hexagonal Cs₂Mo₃As₃ in P-6m2, Si_As (site 2 of 2), 1 in 12
functional: BEEF-vdW
density of states within about 0.4 eV of the Fermi level: 0.563 states/eV per atom

monoclinic ordered Sc₂PSe₀.₅S₀.₅ in C2/c
functional: HSE
density of states within about 0.4 eV of the Fermi level: 0.290 states/eV per atom
energy of mixing from Sc2PSe and Sc2PS in the Pmmn structure: 2.968 meV/atom

monoclinic TiSnTaS₆ in Cm
functional: HISS
density of states within about 0.4 eV of the Fermi level: 0.229 states/eV per atom

Sr3Ca2Al5Sn in P-6m2
functional: GGA-PBEsol
density of states within about 0.4 eV of the Fermi level: 0.420 states/eV per atom

cubic MgPt₆Pd in Fm-3m
functional: HSE03
density of states within about 0.4 eV of the Fermi level: 0.799 states/eV per atom

rhombohedral Zr₃WC₄ in R-3m, neutral V_W, 32-atom cell
functional: vdW-DF2
density of states within about 0.4 eV of the Fermi level: 0.269 states/eV per atom

hexagonal Ca₂Pd₆Sb₃ in P-62m
functional: optB88-vdW
density of states within about 0.4 eV of the Fermi level: 0.397 states/eV per atom

cubic ScCo₂Al in Pm-3m
functional: HSE
density of states within about 0.4 eV of the Fermi level: 0.296 states/eV per atom

trigonal Ta₃Si₅C₈ in P3m1, N_C (site 3 of 8), 12.5% N
functional: N12-SX
density of states within about 0.4 eV of the Fermi level: 0.220 states/eV per atom

trigonal Nb₂CuCS₂ in P3m1, W_Nb (3-fold site), 1 in 8
functional: DFT-LDA
density of states within about 0.4 eV of the Fermi level: 0.292 states/eV per atom

tetragonal Ca₂MgAg₄Al₃ in P-4m2, Ti_Ca, 12.5% Ti
functional: DFT-LDA
density of states within about 0.4 eV of the Fermi level: 0.477 states/eV per atom

hexagonal ordered YTe₀.₅Se₀.₅ in P6₃/mmc, I_Se, 1 in 8
functional: r2SCAN+D3(BJ)-ATM+SOC
density of states within about 0.4 eV of the Fermi level: 0.405 states/eV per atom

tetragonal Sr₂RhAuN in P4/mmm
functional: HSE
density of states within about 0.4 eV of the Fermi level: 0.330 states/eV per atom

monoclinic Ta₃W₅C₃N₅ in Pm, neutral V_N (site 1 of 5), 32-atom cell
functional: r²SCAN
density of states within about 0.4 eV of the Fermi level: 0.418 states/eV per atom

tetragonal BaRh₂B₂ in I4/mmm, neutral Hᵢ, 25-atom cell
functional: r²SCAN
density of states within about 0.4 eV of the Fermi level: 0.282 states/eV per atom

V2CSi in P63/mmc, neutral Si-on-V antisite, 32-atom cell
functional: TM
density of states within about 0.4 eV of the Fermi level: 0.594 states/eV per atom